We ran r2SCAN+rVV10 on a surface O atom (bonded to 3 Ir, and to Ga of the adsorbate; 0.1 Å above the adsorbate-free surface's top heavy atom) beside intact adsorbed GaCl3 on Ir(111) surface with a 1/4 ML (2×2) oxygen overlayer in fcc hollow sites (0.98 nm⁻² coverage) (remark: at best metastable, as a reacted form is lower) and found that its shortest O–Ir bond is 2.10 angstrom, its longest O–Ir bond is 2.15 angstrom and its distance from surface O to the bonded Ga atom of the adsorbate is 1.90 angstrom.